Computed values

| formula | case | theory | bond length P-Ag (at the defect, 64-site cell, one k-point) [Å] |
|---|---|---|---|
| sphalerite-type CdTe | phosphorus–silver defect pair (PTe–AgCd), charge -1, C3v symmetry | PBEsol at r2SCAN's lattice | 2.481 |